DFT results

According to r²SCAN+rVV10, AgGe3Te4 [Pm] has a net moment of 0.00 μB/atom.
At the DFT (PBEsol) level, Ag2Au3Zn3(112) surface [#71] shows a surface energy of 1.08 J/m2.